Relaxed structures from a DFT study of O on As's site at the Al core of the 30° Shockley partial in AlAs (F-43m)

They can include metastable forms and reference structures, such as a clean host or a free molecule. Learned potentials proposed many of the starting structures, and made any amorphous part.

The defect in the dipole's cell (Al288As287O, charge -1), relaxed in r2SCAN:
576
Lattice="21.4726 -19.6914 0.9582 20.3661 19.6914 -0.876 0 0 16.0645" pbc="T T T"
As 12.509 9.421 -0.359
Al 28.767 10.244 -0.327
As 17.223 6.143 -0.199
As 24.194 6.129 -0.184
Al 19.551 6.95 -0.172
Al 26.505 6.947 -0.242
As 19.515 9.409 -0.184
As 26.465 9.407 -0.245
Al 14.846 10.237 -0.242
Al 21.837 10.22 -0.186
As 14.864 12.7 -0.213
Al 24.146 13.496 -0.183
Al 17.299 3.687 -0.134
Al 24.286 3.668 -0.115
As 21.831 12.681 -0.149
Al 17.197 13.512 -0.148
As 17.257 15.972 -0.061
As 24.165 15.957 -0.105
Al 15.25 0.418 0.043
Al 22.111 0.399 0.043
Al 19.59 16.803 -0.044
As 13.001 -0.457 0.128
As 26.903 -0.382 0.071
Al 29.197 0.614 0.052
Al 19.918 -2.866 0.173
Al 13.02 -2.92 0.28
Al 26.958 -2.852 0.273
As 29.337 -6.956 0.403
Al 10.744 -6.303 0.459
As 10.78 -3.89 0.467
As 8.4 -7.005 0.584
Al 31.624 -5.985 0.556
As 31.566 -3.472 0.581
Al 6.097 -2.901 0.706
As 6.142 -0.427 0.847
Al 33.958 -2.791 0.855
Al 3.898 0.441 0.954
As 41.248 -0.424 1.06
Al 38.94 0.407 1.121
As 34.004 -0.329 1.189
As 4.228 2.884 1.204
Al 6.59 3.685 1.273
As 6.649 6.144 1.377
Al 34.536 3.754 1.45
As 34.579 6.206 1.494
O 30.09 0.391 1.58
As 32.228 3.056 1.609
Al 8.997 6.934 1.562
Al 29.948 7.027 1.643
Al 11.341 10.272 1.624
As 11.443 2.82 1.669
As 13.708 6.14 1.718
As 29.937 9.473 1.665
As 9.595 -0.61 1.754
Al 13.769 3.681 1.79
As 20.715 6.132 1.843
As 27.665 6.151 1.759
Al 23.037 6.942 1.828
Al 16.042 6.957 1.797
As 16.019 9.418 1.776
As 22.995 9.403 1.818
Al 18.349 10.23 1.823
Al 25.31 10.215 1.775
As 25.297 12.675 1.809
As 25.456 2.848 1.883
As 18.471 2.863 1.896
Al 20.796 3.673 1.904
Al 27.771 3.682 1.855
As 18.357 12.69 1.859
Al 20.681 13.507 1.871
Al 23.049 16.801 1.931
As 23.309 -0.416 2.046
Al 25.644 0.379 2.041
As 20.729 15.968 1.955
As 16.323 -0.41 2.106
Al 11.789 0.406 2.056
Al 18.633 0.41 2.06
Al 31.819 0.693 2.096
As 18.747 -16.82 2.197
Al 21.06 -15.99 2.163
As 21.133 -13.53 2.243
As 21.096 -3.686 2.187
Al 16.448 -2.867 2.213
Al 23.42 -2.87 2.2
Al 16.519 -12.687 2.296
Al 23.456 -12.711 2.255
As 23.483 -10.253 2.286
As 16.53 -10.229 2.326
Al 18.844 -9.417 2.284
Al 25.811 -9.437 2.335
As 18.828 -6.959 2.269
As 25.807 -6.984 2.312
Al 14.184 -6.16 2.348
Al 21.147 -6.143 2.256
As 14.146 -3.7 2.308
As 28.114 -3.727 2.298
Al 28.138 -6.16 2.386
Al 9.563 -3.012 2.394
As 30.492 -10.283 2.483
Al 11.894 -9.443 2.456
As 11.882 -6.993 2.491
As 32.825 -6.945 2.544
Al 7.238 -6.204 2.607
Al 35.162 -6.141 2.739
As 7.251 -3.752 2.664
Al 30.349 -2.623 2.676
Al 7.494 0.415 2.735
As 35.208 -3.678 2.818
Al 37.558 -2.882 2.906
As 2.823 -0.424 2.97
Al 0.525 0.415 3.026
As 37.723 -0.419 3.082
Al 35.4 0.394 3.148
As 7.816 2.823 3.267
Al 29.516 -0.161 3.388
As 35.649 2.864 3.42
Al 33.422 6.995 3.523
Al 10.188 3.591 3.61
Al 31.058 3.828 3.628
As 10.181 6.073 3.6
As 31.096 6.265 3.638
As 28.933 2.643 3.733
Al 12.511 6.942 3.704
As 12.508 9.415 3.658
Al 28.777 10.249 3.692
As 14.951 2.859 3.838
As 17.216 6.135 3.819
As 24.203 6.127 3.829
Al 19.545 6.947 3.845
Al 26.516 6.951 3.773
As 19.514 9.408 3.832
As 26.472 9.413 3.774
Al 14.841 10.242 3.773
Al 21.838 10.223 3.831
As 14.855 12.709 3.799
Al 24.159 13.507 3.834
As 21.969 2.854 3.917
Al 17.288 3.676 3.887
Al 24.288 3.661 3.876
As 21.842 12.686 3.867
Al 17.189 13.517 3.868
As 24.211 15.973 3.91
As 26.947 -0.425 3.962
Al 22.138 0.396 4.039
As 17.238 15.978 3.956
Al 19.569 16.803 3.972
As 19.825 -0.416 4.06
Al 15.098 0.411 4.081
As 22.209 -16.815 4.165
Al 17.583 -15.995 4.215
Al 24.54 -15.987 4.178
As 17.617 -3.692 4.217
As 24.583 -3.702 4.23
Al 19.929 -2.871 4.186
Al 26.909 -2.865 4.236
As 12.755 -0.425 4.192
As 17.657 -13.529 4.29
As 24.617 -13.529 4.266
Al 19.972 -12.707 4.258
Al 26.952 -12.715 4.335
As 19.996 -10.245 4.29
Al 15.372 -9.426 4.346
Al 22.317 -9.428 4.29
As 15.356 -6.971 4.339
As 22.307 -6.97 4.273
Al 24.635 -6.155 4.303
Al 17.666 -6.149 4.279
Al 12.961 -2.88 4.301
As 13.067 -10.25 4.43
As 26.988 -10.255 4.355
As 29.339 -6.973 4.422
Al 29.324 -9.436 4.469
Al 10.688 -6.144 4.484
As 10.646 -3.652 4.499
As 31.733 -3.696 4.511
As 8.393 -6.987 4.603
Al 31.68 -6.138 4.555
Al 6.167 -2.899 4.719
Al 34.054 -2.858 4.848
As 6.425 -0.432 4.815
Al 32.053 0.608 4.79
Al 4.079 0.41 4.94
As 41.164 -0.421 5.078
Al 38.853 0.41 5.135
As 34.267 -0.411 5.164
As 4.258 2.866 5.212
Al 6.607 3.672 5.273
Al 34.518 3.736 5.441
As 6.657 6.134 5.382
As 34.574 6.19 5.512
As 32.235 2.953 5.571
Al 9 6.929 5.574
As 11.399 2.79 5.711
Al 27.786 3.586 5.699
As 13.695 6.121 5.741
As 27.679 6.081 5.743
Al 29.945 7.005 5.664
As 29.934 9.455 5.684
Al 11.35 10.243 5.659
Al 13.746 3.656 5.817
Al 16.033 6.947 5.812
Al 23.038 6.935 5.836
As 16.014 9.411 5.789
As 22.993 9.397 5.834
Al 18.345 10.227 5.837
Al 25.308 10.209 5.791
As 25.29 12.667 5.831
Al 25.679 0.366 5.938
As 25.457 2.828 5.871
As 18.477 2.861 5.909
Al 20.801 3.67 5.913
As 20.716 6.129 5.857
As 18.356 12.689 5.87
Al 20.68 13.508 5.881
Al 23.051 16.808 5.931
As 30.197 -0.459 5.955
As 23.329 -0.422 6.043
Al 18.647 0.407 6.042
As 20.732 15.971 5.959
As 16.342 -0.418 6.06
As 18.723 -16.821 6.211
Al 21.043 -15.991 6.179
As 21.087 -3.69 6.21
Al 16.447 -2.874 6.212
Al 23.41 -2.876 6.209
As 21.126 -13.53 6.258
Al 16.513 -12.695 6.312
Al 23.45 -12.705 6.272
As 16.525 -10.236 6.347
As 23.484 -10.247 6.301
Al 18.839 -9.422 6.303
As 18.822 -6.963 6.291
As 25.817 -6.973 6.325
Al 14.186 -6.17 6.347
Al 21.141 -6.148 6.275
As 14.146 -3.711 6.285
As 28.135 -3.69 6.293
Al 11.663 0.392 6.275
Al 11.89 -9.457 6.438
Al 25.815 -9.431 6.352
As 11.882 -7.007 6.437
Al 28.148 -6.14 6.401
Al 30.483 -2.829 6.407
As 30.495 -10.291 6.499
As 32.842 -6.985 6.592
Al 7.231 -6.216 6.636
Al 9.535 -3.009 6.632
As 7.227 -3.768 6.72
Al 35.169 -6.152 6.77
As 35.218 -3.686 6.872
Al 37.559 -2.875 6.938
As 2.845 -0.415 6.911
Al 0.538 0.417 6.986
Al 7.362 0.439 6.958
As 37.687 -0.41 7.14
Al 35.362 0.439 7.229
As 9.54 -0.603 7.255
As 7.777 2.857 7.306
As 35.627 2.892 7.44
Al 33.414 6.997 7.537
Al 10.165 3.608 7.642
Al 31.115 3.717 7.611
As 10.172 6.083 7.621
As 31.11 6.184 7.64
Al 12.51 6.936 7.729
As 12.514 9.406 7.691
Al 28.767 10.23 7.704
As 28.852 2.85 7.79
As 17.221 6.143 7.834
As 24.202 6.109 7.838
Al 26.521 6.908 7.759
As 19.511 9.409 7.848
As 26.471 9.377 7.777
Al 14.847 10.233 7.792
Al 21.834 10.22 7.845
As 14.868 12.697 7.82
Al 24.141 13.499 7.849
Al 29.039 0.397 7.903
As 21.974 2.846 7.929
As 14.974 2.861 7.853
Al 24.297 3.645 7.879
Al 17.299 3.686 7.898
Al 19.549 6.949 7.859
As 21.827 12.682 7.884
Al 17.199 13.514 7.884
As 24.16 15.959 7.928
As 26.737 -0.433 8.03
Al 22.133 0.39 8.039
As 17.26 15.975 7.97
Al 19.591 16.806 7.988
As 19.804 -0.414 8.075
Al 15.252 0.418 8.077
As 22.213 -16.815 8.169
Al 17.575 -15.994 8.234
Al 24.546 -15.989 8.181
As 17.599 -3.687 8.235
As 24.593 -3.699 8.237
Al 19.914 -2.87 8.202
As 13.002 -0.458 8.162
As 17.656 -13.529 8.307
As 24.621 -13.53 8.273
Al 19.971 -12.708 8.275
Al 26.958 -12.723 8.344
As 19.998 -10.247 8.306
Al 22.319 -9.428 8.307
As 22.31 -6.97 8.288
Al 24.637 -6.154 8.315
Al 17.654 -6.147 8.296
Al 13.019 -2.922 8.313
Al 26.927 -2.879 8.257
As 26.991 -10.258 8.369
As 13.045 -10.234 8.447
Al 15.359 -9.426 8.362
As 15.339 -6.965 8.359
As 29.338 -6.966 8.438
Al 29.327 -9.436 8.483
Al 10.742 -6.308 8.491
As 10.779 -3.894 8.5
As 31.695 -3.631 8.492
As 8.399 -7.016 8.617
Al 31.669 -6.105 8.558
Al 6.093 -2.899 8.739
Al 34.036 -2.825 8.882
As 6.137 -0.426 8.879
Al 3.892 0.442 8.983
As 41.239 -0.419 9.08
Al 38.928 0.41 9.13
As 34.186 -0.374 9.237
As 4.226 2.884 9.236
Al 6.589 3.685 9.306
As 6.649 6.144 9.411
Al 34.526 3.746 9.486
As 34.577 6.198 9.528
As 32.223 3.011 9.637
Al 8.996 6.934 9.597
As 11.444 2.819 9.703
Al 29.959 6.995 9.66
As 29.939 9.447 9.691
Al 11.343 10.264 9.674
As 9.594 -0.611 9.788
Al 13.771 3.681 9.827
Al 27.741 3.663 9.821
As 13.709 6.14 9.761
As 27.669 6.13 9.778
Al 23.041 6.932 9.847
Al 16.043 6.957 9.831
As 16.018 9.418 9.813
As 22.996 9.395 9.844
Al 25.311 10.209 9.791
As 25.296 12.67 9.834
As 25.436 2.845 9.913
As 18.477 2.86 9.925
Al 20.802 3.666 9.928
As 20.718 6.126 9.87
Al 18.348 10.231 9.857
As 18.354 12.693 9.896
Al 20.678 13.51 9.904
As 30.068 -0.439 9.99
Al 25.591 0.388 10.037
As 20.724 15.972 9.991
Al 23.044 16.804 9.965
As 16.334 -0.411 10.137
As 23.28 -0.427 10.079
Al 11.789 0.405 10.089
Al 18.65 0.407 10.088
As 18.736 -16.818 10.22
Al 21.053 -15.991 10.191
As 21.091 -3.691 10.219
Al 16.449 -2.869 10.245
Al 23.415 -2.881 10.225
As 21.132 -13.53 10.272
Al 16.517 -12.691 10.329
Al 23.456 -12.71 10.286
As 23.486 -10.25 10.317
Al 18.841 -9.421 10.316
As 18.824 -6.963 10.301
As 25.811 -6.975 10.341
Al 21.143 -6.148 10.288
As 14.146 -3.702 10.34
As 28.1 -3.698 10.325
Al 32.196 0.665 10.342
As 16.528 -10.234 10.358
Al 25.815 -9.433 10.366
Al 14.183 -6.163 10.38
Al 28.141 -6.151 10.419
Al 9.562 -3.013 10.425
Al 30.421 -2.833 10.408
As 30.492 -10.282 10.519
Al 11.892 -9.452 10.485
As 11.881 -7.001 10.522
As 32.833 -6.952 10.601
Al 7.236 -6.205 10.635
As 7.25 -3.753 10.695
Al 35.174 -6.157 10.781
Al 7.491 0.416 10.766
As 35.228 -3.697 10.871
Al 37.576 -2.886 10.949
As 2.816 -0.421 11
As 37.801 -0.43 11.133
Al 0.516 0.418 11.055
Al 35.501 0.38 11.218
As 7.816 2.824 11.299
As 35.653 2.862 11.456
Al 10.189 3.593 11.643
As 10.181 6.075 11.634
Al 33.43 7 11.557
Al 31.144 3.826 11.682
As 31.103 6.263 11.673
Al 12.509 6.95 11.746
As 12.504 9.429 11.711
Al 28.78 10.248 11.711
As 28.892 2.863 11.836
Al 26.506 6.964 11.783
As 26.471 9.422 11.792
Al 14.842 10.241 11.812
As 14.852 12.706 11.849
As 14.956 2.857 11.871
Al 17.293 3.674 11.917
Al 24.277 3.664 11.917
As 17.219 6.133 11.85
As 24.201 6.127 11.859
Al 19.549 6.945 11.874
As 19.517 9.406 11.862
Al 21.841 10.22 11.858
As 21.842 12.685 11.896
Al 17.187 13.515 11.909
Al 24.16 13.505 11.861
As 24.21 15.972 11.939
As 21.966 2.853 11.952
As 17.234 15.975 12.007
Al 19.567 16.803 12.014
As 19.833 -0.415 12.101
As 26.719 -0.423 12.098
Al 15.103 0.409 12.111
Al 22.146 0.399 12.091
Al 29.022 0.388 12.059
As 22.205 -16.813 12.194
Al 17.586 -15.994 12.248
Al 24.538 -15.984 12.209
As 17.62 -3.69 12.25
Al 19.932 -2.871 12.221
As 12.759 -0.424 12.223
As 17.663 -13.527 12.322
As 24.619 -13.525 12.298
Al 19.976 -12.705 12.289
As 19.999 -10.243 12.321
Al 22.32 -9.425 12.322
As 22.309 -6.966 12.305
Al 24.637 -6.151 12.335
Al 17.668 -6.147 12.312
As 24.586 -3.696 12.261
Al 12.962 -2.879 12.332
Al 26.914 -2.871 12.303
Al 26.954 -12.708 12.367
As 26.992 -10.244 12.388
Al 15.375 -9.424 12.378
As 15.358 -6.969 12.372
As 13.069 -10.247 12.463
Al 29.328 -9.421 12.501
As 29.342 -6.948 12.455
Al 10.689 -6.144 12.513
As 10.646 -3.651 12.529
As 31.685 -3.574 12.503
As 8.393 -6.988 12.629
Al 31.666 -6.063 12.573
Al 6.166 -2.898 12.749
As 6.421 -0.431 12.845
Al 34.065 -2.849 12.885
Al 32.275 0.676 12.936
Al 4.075 0.413 12.971
As 41.183 -0.423 13.125
Al 38.88 0.412 13.197
As 4.257 2.869 13.242
As 34.419 -0.438 13.265
Al 6.607 3.677 13.304
As 6.659 6.14 13.414
Al 34.562 3.762 13.492
As 34.594 6.213 13.548
Al 9.002 6.938 13.604
As 11.4 2.79 13.742
As 32.276 3.022 13.671
Al 29.95 7.035 13.693
As 29.936 9.478 13.712
Al 11.332 10.302 13.693
Al 13.748 3.655 13.848
Al 27.713 3.726 13.806
As 13.699 6.121 13.773
As 27.656 6.18 13.787
Al 16.036 6.946 13.845
As 16.018 9.409 13.824
Al 25.309 10.213 13.819
As 18.478 2.862 13.942
As 25.431 2.857 13.935
As 20.718 6.131 13.889
Al 23.038 6.94 13.87
As 22.995 9.4 13.863
Al 18.349 10.224 13.869
As 18.36 12.685 13.905
As 25.292 12.67 13.859
Al 20.683 13.506 13.914
Al 20.801 3.673 13.952
As 20.735 15.968 13.994
Al 23.054 16.806 13.964
As 16.343 -0.417 14.092
As 23.312 -0.413 14.131
As 30.304 -0.317 14.105
Al 18.647 0.409 14.078
Al 25.638 0.402 14.127
As 18.73 -16.817 14.246
Al 21.049 -15.987 14.213
As 21.097 -3.683 14.245
Al 16.45 -2.873 14.244
As 21.132 -13.525 14.291
Al 16.531 -12.681 14.346
Al 23.454 -12.699 14.305
As 23.49 -10.238 14.334
Al 18.848 -9.414 14.335
As 18.829 -6.955 14.324
Al 21.148 -6.141 14.309
As 14.148 -3.707 14.317
As 28.133 -3.659 14.343
Al 23.421 -2.869 14.257
Al 11.664 0.392 14.305
As 16.535 -10.224 14.38
Al 25.82 -9.419 14.386
As 25.823 -6.957 14.359
Al 14.189 -6.164 14.379
Al 28.154 -6.121 14.439
As 30.495 -10.278 14.529
Al 11.895 -9.445 14.469
As 11.885 -6.997 14.468
Al 30.454 -2.758 14.465
As 32.802 -6.899 14.639
Al 7.233 -6.215 14.663
As 7.229 -3.767 14.749
Al 9.535 -3.008 14.662
Al 35.154 -6.139 14.812
As 35.18 -3.68 14.929
As 2.852 -0.417 14.948
Al 37.538 -2.874 14.985
Al 0.549 0.417 15.03
Al 7.362 0.44 14.988
As 37.713 -0.414 15.208
As 9.54 -0.601 15.285
Al 35.392 0.43 15.339
As 7.777 2.859 15.335
As 35.653 2.89 15.487
As 10.173 6.087 15.65
Al 33.432 7.027 15.57
Al 10.166 3.61 15.672
Al 31.123 3.821 15.677
As 31.116 6.264 15.679
As 28.845 3 15.819
Al 12.508 6.947 15.753
As 14.975 2.861 15.883
As 21.967 2.856 15.972
As 19.79 -0.41 16.118
As 22.217 -16.814 16.204
Al 24.549 -15.986 16.213
Al 17.594 -15.99 16.275
As 17.665 -13.524 16.342
As 24.623 -13.527 16.305
Al 19.978 -12.702 16.309
As 20.005 -10.239 16.338
Al 22.326 -9.418 16.34
As 22.322 -6.957 16.322
Al 17.659 -6.14 16.329
As 17.602 -3.682 16.267
As 24.617 -3.671 16.279
Al 26.96 -12.718 16.376
As 26.994 -10.252 16.402
Al 15.369 -9.412 16.395
As 15.344 -6.954 16.391
Al 24.651 -6.134 16.355
As 13.054 -10.21 16.479
Al 29.33 -9.426 16.514
